Computed values

monoclinic Hf2GePtS8 (C2/m, monoclinic); GGA-PBEsol; calculated energy gap: 0.35 eV
trigonal InGa5Bi6 (P3m1, trigonal), under biaxial strain of -2% in the (0001) plane; r²SCAN; ⟨σ_∥⟩ (tension positive): -1.709 GPa